Calculated properties

r²SCAN+rVV10 run on (111) SrTiO3/LaScO3 perovskite SL, alternating layers 2 and 2 cation planes thick, mechanically free (remark: not checked against measurements) finished: energy measured from the phase-separated perovskites 0.5 SrTiO3 + 0.5 LaScO3 = 38.6 meV per formula unit